Calculated properties

Within r2SCAN, Sc3Ru2Au (P-3m1, no. 164) is found to have a net magnetic moment μ of 0.00 μ_B/atom.
Sn2Sb2Se5 (P-3m1, no. 164) was studied in optB86b-vdW, where its net magnetic moment μ equals 0.00 μ_B/atom.
Within r2SCAN, SrCe2N3 (P63/mmc, no. 194) (remark: the magnetic order is undecided) is found to have a net magnetic moment μ of 0.00 μ_B/atom.
TiTaTc2 (Fm-3m, no. 225) was studied in r2SCAN, where its net magnetic moment μ equals 0.00 μ_B/atom.